Computed values

| crystal | symmetry | system | observed | functional | remark | result |
|---|---|---|---|---|---|---|
| VAs | Cmcm | - | - | DFT (r2SCAN) | - | modulus of elasticity in shear 79 GPa; Young modulus 191 GPa |
| MnWN2 | Pbcm | - | - | DFT (r2SCAN) | - | modulus of elasticity in shear 130 GPa; Young modulus 337 GPa |
| ordered Hg0.25Zn0.75Se | Pmn2_1, orthorhombic | N replacing Se | - | a hydrogen-like model (on r2SCAN+rVV10's band mass) | a hydrogen-like estimate | acceptor transition level relative to the valence band maximum 0.06 eV; deepest defect level measured from the nearest band edge 0.06 eV |
| MoSi2Th (010) surface | Pnma, orthorhombic | - | - | r2SCAN+rVV10 | - | E_vac − EF 3.7 eV |
| NTaTi3 | Pm-3m, cubic | - | - | r2SCAN+rVV10 | - | volumetric mass density 7.84 g/cc; E_hull (compound itself excluded from the hull) 78 meV per atom; atomization energy per atom 6.40 eV per atom; density of states at the Fermi level 0.51 per eV per atom |
| Ag2HgGeSe2S2 | C2 | - | - | r2SCAN+rVV10 | - | V/N 24 Å3/atom |
| Ag2TiO3 | C2/c | - | - | an optimally tuned hybrid (PBE-based) | - | tuned amount of Fock exchange in the short range 38.0 %; spread of the Wannier function used for tuning 0.74 Å² |
| CdInPS | R3m, rhombohedral | - | - | HSE06+D3 | - | theoretical band-gap energy 1.7 eV |
| TaS (tantalum monosulfide) | P-6m2, hexagonal | - | - | DFT (r2SCAN) | with most of the surface rearranged | elongation of the Wulff shape 1; particle flatness (Wulff model) 1.08; proportion of the equilibrium particle surface occupied by the dominant facet type 72 %; Wulff-averaged surface energy 0.68 J/m^2; ΔEf (5 nm particle) -0.716 eV per atom; ECS sphericity 0.93 |
| Ta3MoCo2 | Fmm2 | (021) surface, no spin | - | DFT (r2SCAN) | - | surface energy 3.1 J/m^2 |
| Y16Zn7CrS32 | P-43m | (100) surface | - | DFT (r2SCAN) | may be polar | surface energy 0.7 J/m^2 |
| As3Hf2Si (001) surface | P-4m2, tetragonal | - | - | RPBE | - | CO adsorption energy (RPBE) -0.34 eV |
| fcc Ir | Fm-3m | (211) surface | Ir (Fm-3m): work function = 5.2 eV | DFT (r2SCAN) | - | E_vac − EF 5.3 eV |
| Co4FeNi8 (010) surface | C2/m, monoclinic | - | - | DFT (r2SCAN) | - | surface energy 2.5 J/m^2 |
| Al3CaLaO7 (10-2) surface | P2_1, monoclinic | - | - | DFT (r2SCAN) | - | surface energy 1.3 J/m^2 |
| rock-salt magnesium selenide | - | - | density = 4.21 g/cm³ (rock salt); MgSe (zinc blende, F-43m): band gap = 4.05 eV (300 K) | r2SCANh | - | theoretical direct gap Eg^dir 3.97 eV; theoretical band gap including spin-orbit coupling 2.86 eV; volumetric mass density 4.20 g/cc; E_hull (compound itself excluded from the hull) 11 meV per atom |
| Ge5Y2 | Pmmn, orthorhombic | - | - | DFT (r2SCAN) | - | V/N 21 Å3/atom |
| Hf2Ni3Si | P63/mmc | - | - | DFT (r2SCAN) | - | V/N 14 Å3/atom |
| P2Rh3Sr (201) surface | C2/m, monoclinic | - | - | DFT-PBEsol | - | E_vac − EF 2.3 eV |
| CuAu-ordered GaSb0.5As0.5 | P-4m2, tetragonal | - | GaSb0.5As0.5 (alloy, F-43m): band gap = 0.81 eV | HSE06+D3 | - | theoretical band-gap energy 0.8 eV |
| Ca3Zn2Ge3 | Cmcm | - | - | DFT (r2SCAN) | - | B0 58 GPa |
| Ru5Sc2Si2Ta | P4/mbm, tetragonal | - | - | r2SCAN+rVV10 | - | V/N 15 Å3/atom |
| Al7CuSr2 | P-4m2, tetragonal | B in an interstitial position | - | DFT (r2SCAN) | with the framework broken | binding energy Eb of one inserted B atom -1.01 eV |
| Co32Ge8HSi24 | Cm, monoclinic | NM calculation | - | DFT (r2SCAN) | - | V/N 12 Å3/atom |